Crystal, Symmetry, Case, Theory, Result
WPt2Ni2, #12, "neutral W-site vacancy, 30 atoms per supercell", PBEsol+DMFT, largest lasting moment of a d shell in the paramagnet 0.233 μB; largest instantaneous moment of a d shell 1.053 μB
CoPd2PtNi8B4, #8, -, PBEsol+DMFT, largest lasting moment of a d shell in the paramagnet 1.005 μB; largest instantaneous moment of a d shell 1.658 μB; mass enhancement of the quasiparticles 1.778
Co3NiS8, #12, -, PBEsol+DMFT, largest lasting moment of a d shell in the paramagnet 0.120 μB; largest instantaneous moment of a d shell 1.351 μB; mass enhancement of the quasiparticles 1.141
half-Heusler MgNiSb, #216, "Cd at the Mg position, 1 out of 8", PBEsol+DMFT, largest lasting moment of a d shell in the paramagnet 0.047 μB; largest instantaneous moment of a d shell 0.907 μB
AlPtPd2, C2/m, -, PBEsol+DMFT, largest lasting moment of a d shell in the paramagnet 0.045 μB; largest instantaneous moment of a d shell 0.734 μB; mass enhancement of the quasiparticles 1.040
TiNbSe, #129, "sheet, layer count 1", PBEsol+DMFT, largest lasting moment of a d shell in the paramagnet 0.083 μB; largest instantaneous moment of a d shell 1.737 μB; mass enhancement of the quasiparticles 1.145
FeCo4Pd5, Pmmm, -, PBEsol+DMFT, largest lasting moment of a d shell in the paramagnet 2.789 μB; largest instantaneous moment of a d shell 2.938 μB
MoMnGaC, #164, "(11-20) surface, thickness t = 4.4 Å", PBEsol+DMFT, largest lasting moment of a d shell in the paramagnet 3.109 μB; largest instantaneous moment of a d shell 3.364 μB